Calculated properties

Task: estimate the PBEsol result for lithium silver scandium sulfide (LiAgSc$_{2}$S$_{4}$) (I$\bar{4}$, no. 82).
Answer: static dielectric constant κ 8.7

Q: What does r2SCAN give for CdMgS$_{3}$TeZn$_{2}$ (Cm, no. 8)?
A: The static dielectric constant κ is 8.9.

Q: What does r2SCAN give for yttrium indium oxide (Y$_{4}$In$_{2}$O$_{9}$) (Cm, no. 8)?
A: The static dielectric constant κ is 20.2.

Q: What does r2SCAN give for calcium cadmium tin oxide (CaCdSn$_{3}$O$_{8}$) (Cm, no. 8)?
A: The static dielectric constant κ is 9.7.

Task: estimate the PBEsol result for strontium lead selenide (SrPbSe$_{2}$) (R$\bar{3}$m, no. 166).
Answer: static dielectric constant κ 25.8

Q: What does SG4 give for Sr3SbBr3 (Pm-3m)?
A: The static dielectric constant κ is 11.2.

Q: What does PBEsol give for MgSc2SeSTe2 (P1) (keeping the MgIn2SeSTe2 lattice)?
A: The static dielectric constant κ is 9.5.

Q: What does PBEsol give for cadmium zinc telluride (Cd$_{3}$Zn$_{2}$Te$_{5}$) (I$\bar{4}$m2, no. 119) (remark: doubtful)?
A: The static dielectric constant κ is 11.9.

Task: estimate the PBEsol result for orthorhombic lanthanum lutetium oxide (-2% [100] uniaxial strain).
Answer: static dielectric constant κ 36.3
When unstrained LaLuO3 (perovskite, Pnma) is measured, the static permittivity is 22 (single crystal).

Q: What does PBEsol give for BiBr$_{2}$LaO$_{2}$ (P4mm, no. 99)?
A: The static dielectric constant κ is 34.1.

Q: What does r2SCAN give for selenium trioxide (Pnna, no. 52)?
A: The static dielectric constant κ is 14.4.

Q: What does PBEsol give for cesium lithium sulfate (F$\bar{4}$3m, no. 216) (at the lattice parameters of CsLiSeO$_{4}$)?
A: The static dielectric constant κ is 11.1.

Q: What does PBEsol give for cesium gold chloride (Cs$_{2}$AuCl) (Fm$\bar{3}$m, no. 225)?
A: The static dielectric constant κ is 9.6.

Q: What does r2SCAN give for potassium cadmium tin sulfide (K$_{2}$CdSnS$_{4}$) (I$\bar{4}$, no. 82) (at 2 GPa)?
A: The static dielectric constant κ is 10.4.

Task: estimate the PBEsol result for β-Ga2O3 (C2/m).
Answer: static dielectric constant κ 11.9
As measured, it has a static permittivity of 10 (β, monoclinic).

Task: estimate the r2SCAN result for zinc mercury tungsten oxide (Zn$_{3}$HgW$_{2}$O$_{8}$) (P1, no. 1) (+1.2% [001] uniaxial strain).
Answer: static dielectric constant κ 18.7

Task: estimate the PBEsol result for Al3GaC2O2 (Fmm2) (remark: doubtful).
Answer: static dielectric constant κ 12.8

Task: estimate the PBEsol result for Mg$_{2}$SSe$_{4}$TeZn$_{4}$ (P1, no. 1).
Answer: static dielectric constant κ 9.4

Q: What does r2SCAN give for cesium palladium platinum selenide (Cs$_{2}$Pd$_{2}$PtSe$_{4}$) (Fmmm, no. 69) (biaxial ε$_{∥}$ = -1.5%, (010) plane)?
A: The static dielectric constant κ is 9.3.

Task: estimate the PBEsol result for lutetium yttrium nitride (LuY$_{2}$N$_{3}$) (Imm2, no. 44).
Answer: static dielectric constant κ 11.7

Task: estimate the PBEsol result for Cs3Au2I (Immm).
Answer: static dielectric constant κ 6.8

Task: estimate the r2SCAN+D3(BJ)-ATM result for magnesium cadmium zinc selenide (Mg$_{2}$CdZnSe$_{4}$) (Pmm2, no. 25).
Answer: static dielectric constant κ 8.0

Q: What does PBEsol give for ScSbO4 (C2/m)?
A: The static dielectric constant κ is 11.0.

Task: estimate the r2SCAN result for zinc selenide (P4$_{2}$/mnm, no. 136).
Answer: static dielectric constant κ 9.0
When ZnSe (cubic, F-43m) is measured, the static permittivity is 9.1 (300 K).

Q: What does PBEsol give for β-Si3N4 (P63/m) (-0.75% uniaxial strain along [11-20])?
A: The static dielectric constant κ is 8.3.
When unstrained Si3N4 (β, P63/m) is measured, the static permittivity is 7.9 (ceramic, 298 K).

Q: What does PBEsol give for wolframite-type indium vanadate (P2/c, no. 13)?
A: The static dielectric constant κ is 32.6.

Q: What does PBEsol give for NaIrS2 (P-3m1) (remark: doubtful)?
A: The static dielectric constant κ is 12.3.

Task: estimate the PBEsol result for In2GaP3 (Cmc21) (remark: doubtful).
Answer: static dielectric constant κ 13.3

Task: estimate the r2SCAN result for BaBi$_{2}$In$_{2}$S$_{10}$Sr$_{3}$ (Cm, no. 8).
Answer: static dielectric constant κ 26.4

Task: estimate the PBEsol result for BrCa$_{2}$H$_{2}$I (P4mm, no. 99).
Answer: static dielectric constant κ 8.4

Task: estimate the r2SCAN result for B$_{2}$Ba$_{2}$CaO$_{2}$Se$_{4}$ (P$\bar{1}$, no. 2).
Answer: static dielectric constant κ 10.2

Task: estimate the PBEsol result for Be$_{3}$Cd$_{2}$S$_{3}$Se$_{2}$ (R3m, no. 160) (remark: doubtful).
Answer: static dielectric constant κ 9.9